Simulation summary

Y2Sc2ZrP3 (space group P1) by r2SCAN+rVV10 -> net magnetic moment μ 0.0 μ_B/atom